Computed values

Formula  Space group  Method  PDOS(E_F) of scandium 3d orbitals per eV per atom of Sc  PDOS(E_F) of palladium 4d orbitals per eV per atom of Pd  PDOS(E_F) of platinum 5d orbitals per eV per atom of Pt
PtPd₅Sc₄  C2/m  r2SCAN meta-GGA  0.57  0.18  0.23